At the r2SCAN level, tetragonal Ti4CuGa5 (P4/m) shows a number of 4p electrons per gallium atom in filled states of 2.4 and an occupied Ga 4p band center relative to the Fermi level of -3.35 eV.

According to r2SCAN, SrAl2H8 (C2/m) has an E_f of -0.25 eV atom⁻¹.

At the r2SCAN level, monoclinic Bi2ZnO4 (C2/m) shows a conduction-band effective mass 8° off the bc-plane normal of 0.37 m_e, a m_e* along b of 0.43 m_e and an electron effective mass at 8° from the c axis of 1.6 m_e.

According to r2SCAN, monoclinic Li3Pr2(BO3)3 (P2_1/c) has a m*_DOS (electrons) of 6.5 m_e, an effective density of states for electrons at T = 300 K of 4.2e+20 cm⁻³, an energy offset of the second conduction band from the first of 0.00 eV, an effective mass (holes) of 2.3 m_e, a valence-band density-of-states effective mass of 5.3 m_e and a valence band effective density of states N_v at 300 K of 3.1e+20 cm⁻³.